{"formula": "TaTiO4", "sg": "Pmn21", "case": "+1% biaxial strain parallel to (100)", "xc": "GGA-PBE", "DOS within ~0.4 eV of EF [states/eV per atom]": 0.462, "spin polarization near the Fermi level [%]": 37.61, "largest local spin magnetic moment μ_spin [μB]": 0.417, "E_strain [meV/atom]": 2.137, "mean in-plane normal stress in the tension-positive convention [GPa]": 3.186}
{"formula": "ZrTi3N4", "sg": "Cmmm", "case": "+3% uniaxial strain along [100]", "xc": "vdW-DF-C09", "DOS within ~0.4 eV of EF [states/eV per atom]": 0.402}